## InGaTe2I2 (P1)
N12-SX results
remark: doubtful: it includes the strain energy of another functional's geometry
energy relative to the composition-weighted average of InTeI and GaTeI in their C2/m forms: 8.270 meV atom⁻¹